Calculations on monoclinic Ti4MoWC4 (space group Pm) (+0.75% (001) biaxial strain) with PET-MAD-S 1.6 (machine-learned potential) (remark: without LO-TO splitting) yield a highest optical phonon frequency at Γ of 657 1/cm.
With MACE-MPA-0 (machine-learned potential), we obtain for hexagonal HfRhP (space group P-62m) (remark: without LO-TO splitting) a highest optical phonon frequency at Γ of 300 1/cm.
With PET-OMAD-S (machine-learned potential), we obtain for rhombohedral PdSnSe2 (space group R-3m) (remark: without LO-TO splitting) a highest optical phonon frequency at Γ of 159 1/cm.
With r²SCAN, we obtain for tetragonal Nb8Ag (space group I4/mmm) (-1% (001) biaxial strain) (remark: without LO-TO splitting) a highest optical phonon frequency at Γ of 230 1/cm.
Calculations on rhombohedral MgCdHg3S5 (space group R3m) with PBEsol (remark: without LO-TO splitting) yield a highest optical phonon frequency at Γ of 351 1/cm.
With PBEsol, we obtain for rhombohedral Y2Rh3Si (space group R-3m) (remark: without LO-TO splitting) a highest optical phonon frequency at Γ of 348 1/cm.
With PBEsol, we obtain for tetragonal Mo6IrAl (space group P4/mmm) (remark: without LO-TO splitting) a highest optical phonon frequency at Γ of 342 1/cm.
Calculations on CaTiAu2Ge (space group I-4m2) with HSE06 (remark: without LO-TO splitting) yield a highest optical phonon frequency at Γ of 227 1/cm.
With PBEsol, we obtain for trigonal IrAg2CuAl4 (space group P3m1) (under uniaxial strain of -0.8% in the [11-20] direction) (remark: without LO-TO splitting) a highest optical phonon frequency at Γ of 384 1/cm.
With HSE06, we obtain for tetragonal CuAgB2S4 (space group I-4) (remark: without LO-TO splitting) a highest optical phonon frequency at Γ of 678 1/cm.
Calculations on rhombohedral Nb2Cr3Mo (space group R-3m) with r²SCAN (remark: without LO-TO splitting) yield a highest optical phonon frequency at Γ of 394 1/cm.
Calculations on hexagonal NaBC (space group P6_3/mmc) (under biaxial strain of +3% in the (0001) plane, other dimensions fixed) with PBEsol (remark: without LO-TO splitting) yield a highest optical phonon frequency at Γ of 939 1/cm.